r2SCAN+rVV10 gives Ba4SnSb4 (P42/nmc) an average QTAIM atomic volume of Ba of 31.4 Å3, an average QTAIM atomic volume of Sn of 25.4 Å3 and an average QTAIM atomic volume of Sb of 54.7 Å3.
r2SCAN+rVV10 predicts that Y8AuSb3Te4 (#166) has an average QTAIM atomic volume of Y of 16.9 Å3, an average QTAIM atomic volume of Au of 38.9 Å3, an average QTAIM atomic volume of Sb of 41.4 Å3 and an average QTAIM atomic volume of Te of 41.5 Å3.
DFT (r2SCAN) predicts that FeCoNiAl (F-43m) has an average QTAIM atomic volume of Fe of 11.1 Å3, an average QTAIM atomic volume of Co of 14.8 Å3, an average QTAIM atomic volume of Ni of 15.0 Å3 and an average QTAIM atomic volume of Al of 5.9 Å3.
r2SCAN+U predicts that Cu3Fe2(SeO3)6 (#14) has an average QTAIM atomic volume of Cu of 10.6 Å3, an average QTAIM atomic volume of Fe of 7.7 Å3, an average QTAIM atomic volume of Se of 15.1 Å3 and an average QTAIM atomic volume of O of 14.1 Å3.
DFT (r2SCAN) predicts that LaNi4Ga6 (#187) has an average QTAIM atomic volume of La of 20.9 Å3, an average QTAIM atomic volume of Ni of 14.1 Å3 and an average QTAIM atomic volume of Ga of 14.7 Å3.
r2SCAN+rVV10 predicts that La4AsP2Te (#10) has an average QTAIM atomic volume of La of 23.0 Å3, an average QTAIM atomic volume of As of 36.6 Å3, an average QTAIM atomic volume of P of 33.5 Å3 and an average QTAIM atomic volume of Te of 40.1 Å3.
r2SCAN+rVV10 gives TlSrCl3 (Cmcm) an average QTAIM atomic volume of Tl of 30.9 Å3, an average QTAIM atomic volume of Sr of 18.5 Å3 and an average QTAIM atomic volume of Cl of 33.9 Å3.
DFT (r2SCAN) gives SrBiNbO6 (#163) an average QTAIM atomic volume of Sr of 18.2 Å3, an average QTAIM atomic volume of Bi of 12.8 Å3, an average QTAIM atomic volume of Nb of 9.1 Å3 and an average QTAIM atomic volume of O of 16.3 Å3.
r2SCAN+rVV10 predicts that Ba4IrPt (#15) has an average QTAIM atomic volume of Ba of 41.3 Å3, an average QTAIM atomic volume of Ir of 43.8 Å3 and an average QTAIM atomic volume of Pt of 43.3 Å3.
DFT (r2SCAN) predicts that PdCrGeO6 (P42nm) has an average QTAIM atomic volume of Pd of 10.6 Å3, an average QTAIM atomic volume of Cr of 6.8 Å3, an average QTAIM atomic volume of Ge of 6.1 Å3 and an average QTAIM atomic volume of O of 10.8 Å3.
r2SCAN+rVV10 predicts that Ba8As5F (#82) has an average QTAIM atomic volume of Ba of 29.8 Å3, an average QTAIM atomic volume of As of 42.7 Å3 and an average QTAIM atomic volume of F of 22.9 Å3.
r2SCAN+rVV10 predicts that C20H22Mo2N2O8 (#2) has an average QTAIM atomic volume of N of 13.8 Å3, an average QTAIM atomic volume of H of 6.2 Å3, an average QTAIM atomic volume of Mo of 13.5 Å3, an average QTAIM atomic volume of C of 9.6 Å3 and an average QTAIM atomic volume of O of 15.7 Å3.